DFT results

When the strontium yttrium gallium oxide SrYGaO4 in I4mm, No. 107 is calculated with GGA-PBEsol, the electron effective mass is 0.56 electron masses.

When WSSe in P-6m2, No. 187 ((0001) biaxial strain, ε = -3%) is calculated with PBE+D3(BJ), the electron effective mass is 0.39 electron masses.